Calculated properties

Task: estimate the DFT-PBEsol result for the band of the Hf-O stretch of O bonded to two Al and Hf (mixed with the skeletal bend at Al bonded to six O; Al-O stretch of O bonded to two Al and Hf; one mode per cell) at the reacting site after the step O-HfCl3* + H2O → O-HfCl2(OH)* + HCl (earlier: HfCl4 binds at O-H and loses Cl as HCl) on hydroxylated α-Al2O3(0001), with 15.3 bridging OH per nm² (1.4 nm² cell) (remark: not checked against measurements; the product may have lower forms; rough, from few k-points).
Answer: in-plane IR intensity per cell (x + y) 240 km/mol

Task: estimate the scalar-relativistic ωB97M-V result for an isolated neutral He–Ru atom pair (energies in the center-of-mass system, collision at zero impact parameter, lowest state found) (remark: not checked against measurements).
Answer: r_min at 1 eV 1.564 angstrom, r_min at 3 eV 1.321 angstrom, r_min at 10 eV 1.084 angstrom, r_min at 30 eV 0.862 angstrom, r_min at 100 eV 0.626 angstrom and r_min at 300 eV 0.4412 angstrom

Task: estimate the rev-vdW-DF2 result for the reaction Mo(CH2CHCH2)(Cp)* → Mo(Cp)* + CH2CHCH2* on Mo(110).
Answer: length of the breaking Mo-C bond in the transition state 3.00 angstrom, magnitude of the imaginary vibrational wavenumber at the saddle point, slab kept rigid 103 cm^-1, Bader charge on the adsorbate in the transition state (net) -0.92 e and zero-point energy contribution to the forward activation barrier 0.00 eV

Task: estimate the DFT-r2SCAN result for SrNb₄O₆ (P4/mmm).
Answer: unit-cell edge length a 4.172 angstrom and lattice parameter c 16.236 angstrom

Q: What does HSE06-D3(BJ)//r²SCAN+rVV10 give for the etch step (*Ge)2(*GeH)Ge(OH) + HF(g) + H2O(g) → (*Ge)2(*GeH)GeF + H2O(g) + H2O(g) (HF replacing OH, with H2O as the proton's relay) on OH,H-co-terminated Ge(100)-(2×1), one OH and one H per dimer, with same-side placement of every OH in the row (at a site where one Ge atom starts bonded to O at 1.80, Ge at 2.44, Ge at 2.45, Ge at 2.51 Å, 1.28 nm² cell) (remark: not checked against measurements)?
A: The pre-reaction coadsorption energy of both molecules, negative when bound is -1.32 eV, the overall reaction energy, separated reactants to separated products is -0.24 eV, the reaction energy with products still adsorbed, relative to the separated reactants is -1.06 eV and the E_des,total (both gaseous products) is 0.83 eV.

Q: What does HISS give for the iridium interstitial in monoclinic HfO₂ (net magnetization 1 μB (q = 0), 0 μB (q = -1), metastable geometry for q = 0) (remark: one charge is never the lowest (negative U); the host also self-traps holes; such values missed their lab check)?
A: The full width at half maximum of the emission band at 0 K for hole capture at charge -1 is 0.48 eV.

Q: What does DFT-HSE06 give for an O vacancy near the SiO₂/Si(001) interface (model 2) (2-coordinated site (all Si) in amorphous SiO₂, 5.2 Å away from interface 1) (remark: one site in one model; one charge is only metastable; this method missed its lab check; includes rebonding)?
A: The configuration-coordinate difference ΔQ between the +2 and 0 charge states is 18.7 amu^½ Å.

Task: estimate the RPBE on rev-vdW-DF2 geometries result for V single atom on defective free-standing 1H-TaS₂ monolayer with one missing Ta atom (remark: the same calculation in r2SCAN+rVV10 missed its lab check).
Answer: E_bind at the most favourable binding site, free-atom reference, positive when bound 9.75 eV and energy relative to an adatom on the pristine sheet at its deepest site -5.12 eV

Task: estimate the transition-state theory with Eckart tunneling on CCSD(T)//ωB97X-D3(BJ) result for RhCl(CO)₂ + HCOOH → Rh(HCOO)(CO)₂ + HCl (gas-phase protonolysis) (remark: the same calculation in ωB97M-V missed its lab check on rates; overstated, as the saddle lies below the reactants; its basis overbinds saddles with such heavy atoms, so the barrier is probably too low).
Answer: log₁₀ of the rate coefficient in cm³ molecule⁻¹ s⁻¹ at 100 °C in the high-pressure limit -10.7, log₁₀ of the rate coefficient in cm³ molecule⁻¹ s⁻¹ at 200 °C in the high-pressure limit -11.7, log₁₀ of the rate coefficient in cm³ molecule⁻¹ s⁻¹ at 300 °C in the high-pressure limit -12.2 and log₁₀ of the rate coefficient in cm³ molecule⁻¹ s⁻¹ at 400 °C in the high-pressure limit -12.6

Q: What does r²SCAN+rVV10 give for a free-standing (011) slab of nonpolar orthorhombic (Pbcn) ZrO₂ with 8 cation layers (Miller indices referred to a 5.0 × 5.6 × 5.2 Å cell, 3 H₂O adsorbed per 38 Å² surface cell on each side) (remark: this method missed its lab check; the Pbcn crystal isn't quite a minimum)?
A: The surface formation energy (mean of both faces, relative to the crystal and free H2O at 0 K) is -0.14 J/m^2.

Q: What does PBEsol on HSE06 geometries give for substitutional scandium on the indium site in bixbyite In₂O₃ (Ia3̄) (charge +1, spin 1/2, on the In site with 6 O at a mean 2.19 Å, about C1 symmetry, nucleus: Sc with 6 O at 2.06 to 2.21 Å, part of the defect, 2.19 Å from the atom with the most spin) (remark: not checked against measurements)?
A: The eQV_zz/h at the ⁴⁵Sc nucleus is -19.0 MHz.

Task: estimate the unimolecular rate theory on PBE0-D3(BJ) result for gaseous Ru(C2H5)Cp(CO)2 (10 Pa in N₂ carrier gas at 100 Pa) (remark: the same calculation in ωB97M-V missed its lab check on main-group rates).
Answer: upper-limit log10 k_tot (k_tot in s⁻¹), single-step unimolecular dissociation, all channels, 100 °C -4.5, upper-limit log10 k_tot (k_tot in s⁻¹), single-step unimolecular dissociation, all channels, 200 °C 0.2, upper-limit log10 k_tot (k_tot in s⁻¹), single-step unimolecular dissociation, all channels, 300 °C 3.3, upper-limit log10 k_tot (k_tot in s⁻¹), single-step unimolecular dissociation, all channels, 400 °C 5.4 and T at which k_uni,max = 0.01 s⁻¹ (upper bound, all one-step unimolecular decomposition channels) 145 °C